We ran r2SCAN+rVV10 on Ba1 Bi1 Na3 Sb2 Sr2 [No. 38] and found that its minimum Na–Bi interatomic distance is 3.15 Å, its minimum Na–Sb interatomic distance is 3.17 Å, its minimum Sr–Sb interatomic distance is 3.48 Å and its minimum Ba–Sb interatomic distance is 3.57 Å.

When O2 Sc2 Se1 [No. 139] is calculated with r2SCAN meta-GGA, the minimum Sc–O interatomic distance is 2.07 Å and the minimum Sc–Se interatomic distance is 3.13 Å.

When Bi3 Se1 Te2 [No. 164] is calculated with r2SCAN+rVV10, the minimum Bi–Se interatomic distance is 2.89 Å, the nearest-neighbour spacing d(Bi–Bi) is 3.03 Å and the minimum Bi–Te interatomic distance is 3.07 Å.

We ran r2SCAN+rVV10 on C4H14Na2O9S4 [No. 7] and found that its minimum H–O interatomic distance is 0.97 Å, its minimum H–C interatomic distance is 1.09 Å, its minimum O–S interatomic distance is 1.46 Å, its minimum C–S interatomic distance is 1.78 Å and its minimum Na–O interatomic distance is 2.29 Å.